Simulation summary

Compound  Space group  Functional  Remark  Enthalpy of mixing ΔH_mix from the Pc end members Mg2GeSiN4 and Sn2GeSiN4 [meV/atom]
triclinic Mg3SnGe2Si2N8  No. 1  SevenNet-0 (machine-learned potential)  doubtful: the cell and its end members may not have kept one structure  71.31